Simulation summary

WMo2 (Cmcm), (001) surface, 11.1 Å film by PBEsol → DOS within ~0.2 eV of E<sub>F</sub> 0.751 states/eV per atom
TaVTe<sub>8</sub> (#89) by PBE → magnetization M 0.05 μB/atom
Sb2OS2 (C2/m), sheet, 1 layer by rev-vdW-DF2 (remark: doubtful) → direction-averaged hole mass m<sub>h</sub> (harmonic mean) 3.653 mₑ
w-InN, neutral interstitial Li atom, 36-site supercell, μ_N at the N-rich limit by PBE → defect formation energy 0.04 eV
ordered Mg<sub>0.5</sub>Cd<sub>0.5</sub>ClBr (#8), nanosheet, 1-layer by HSE06 → ionisation energy 8.12 eV
WMo<sub>6</sub> (#148) by SevenNet-0 (machine-learned potential) → stiffness matrix element C44 34.40 GPa, ν<sub>VRH</sub> 0.479, polycrystalline P-wave velocity 4.952 km s⁻¹, S-wave velocity of the polycrystalline material 1.004 km s⁻¹, θ<sub>D</sub> from the mean sound velocity 135.7 K
cubic TaC, neutral vacant C site, supercell of 32 atoms by PBEsol → average outward displacement of the defect's nearest neighbors 0.042 Å, largest host-atom relaxation distance 0.042 Å
PdNiAu<sub>2</sub> (#123), (110) slab, 4.1 Å thick film by PBE → magnetization M 0.24 μB/atom
TaSi<sub>3</sub>C<sub>4</sub> (#156), (11-20) slab, 4.7 Å thick film by PBEsol → calculated electronic band gap 0.00 eV
TiPt8 (I4/mmm), (001) surface, 7.9 Å film by PBE → average nearest-neighbour interatomic distance 2.684 Å, film thickness measured between the outermost atomic centers 5.861 Å, minimum nearest-neighbour distance 2.631 Å
hexagonal HfB<sub>2</sub>, vanadium incorporated on the Hf sublattice, site fraction 1/8 by LDA → DOS within ~0.4 eV of E<sub>F</sub> 0.173 states/eV per atom
Hf<sub>2</sub>Zr<sub>4</sub>CN<sub>5</sub> (#12) by SCAN (remark: doubtful: it includes the strain energy of another functional's geometry) → formation enthalpy -1.87 eV/atom